DFT results

According to transition-state theory on optB88-vdW//r2SCAN+rVV10 (no better than guessing on published processes), the initial uptake of Si2H6 with no inhibitor on bare Si(100), with buckled dimers (p(2×2)) versus amorphous Si3N4 with 4.3 NH2 and 4.3 NH per nm² (precursor at 10 Pa) (remark: r2SCAN+rVV10 missed its lab check on sticking probabilities; first steps on ideal surfaces, not a film's selectivity; one patch of a glass that a learned potential made; the slab has a lower form; this approach missed its lab check on selectivity; uptake on Si3N4 may be too low) has a common logarithm of the uptake rate on bare Si normalized to that on Si$_{3}$N$_{4}$ at 400 °C of 7.6.